NaHClF [Pmn21] / r2SCAN (remark: doubtful: two programs disagree under PBEsol) / maximum phonon frequency at Γ (simulation cell): 2507 cm^-1
ordered AgZnInSe₁.₅S₁.₅ [No. 1] / r2SCAN / maximum phonon frequency at Γ (simulation cell): 336.4 cm^-1 / mixing enthalpy with respect to Cm AgZnInS₃ and Cm AgZnInSe₃: 3.759 meV/atom
RbCdIrI₃BrCl₂ [No. 1] / HSE06 / maximum phonon frequency at Γ (simulation cell): 313.3 cm^-1 / mixing enthalpy with respect to C2 RbCdIrBr₄Cl₂ and C2 RbCdIrI₄Cl₂: 0.672 meV/atom
FrKBrCl [No. 10] / r2SCAN / maximum phonon frequency at Γ (simulation cell): 135.6 cm^-1 / mixing enthalpy with respect to R3̄m FrKCl₂ and R3̄m FrKBr₂: 8.704 meV/atom